Simulation summary

| formula | space group | system | method | remark | top zone-centre optical mode [1/cm] |
|---|---|---|---|---|---|
| monoclinic Sr₃NF₃ | P2₁/m, no. 11 | - | DFT (r2SCAN) | without LO-TO splitting | 441 |
| AuZn | P-6m2 | on the lattice of AuAl | DFT (r2SCAN) | without LO-TO splitting | 150 |